Calculated properties

Compound, System, Method, Remark, Core-level O 1s binding-energy shift (relative to its element's mean in the defect-free film) [eV]
"InGaZnO4 (amorphous, quench rate = 3 K/ps)", "O atom (of a hydroxyl; neighbours Zn at 2.07 Å (which has 4 O), In at 2.22 Å (6 O), In at 2.29 Å (6 O); H at 0.975 Å; 0.97 Å from the defect) at interstitial H (charge -1; as a hydroxyl; nearest metals Zn at 2.3 Å, Zn at 2.5 Å, In at 2.6 Å, In at 2.6 Å and Ga at 3.0 Å)", LAK ΔSCF on r2SCAN geometries, "a learned potential made the glass; it may ionize in a larger cell; metals trap two of the electrons, and in HSE06 such forms are almost never as stable as charge +1; without the cell's charged background, about 0.2 eV higher per unit of positive charge", 2.07